r2SCAN+rVV10 predicts that rutile-phase TiO₂ containing 2 Al and 1 Mo in place of Ti atoms per 8 formula units (stress-free orthorhombic cell (Imm2), most stable ordering examined) (remark: not checked against measurements; another form of the cell is lower in this method; functionals give different space groups) has a greatest distance of any O atom from its ideal site of 0.05 Å.

r2SCAN+rVV10 predicts that NaCl-type MgO supercell (16 f.u.) with 2 Sc and 2 Li substituting for Mg (lowest-energy configuration found, relaxed to zero stress, space group C2/m) (remark: not checked against measurements) has a greatest distance of any O atom from its ideal site of 0.09 Å.

r2SCAN+rVV10 predicts that a (110) superlattice composed of the perovskites SrTiO₃ and CaTiO₃ (1 and 3 cation planes in turn, stress-free, space group Pcc2) (remark: not checked against measurements) has a greatest distance of any O atom from its ideal site of 0.43 Å.

r2SCAN+rVV10 gives the 8-formula-unit BaZrO₃ perovskite supercell with 4 Hf substituted for Zr (single quasirandom supercell with P42/mmc symmetry at zero stress) (remark: not checked against measurements) a greatest distance of any O atom from its ideal site of 0.01 Å.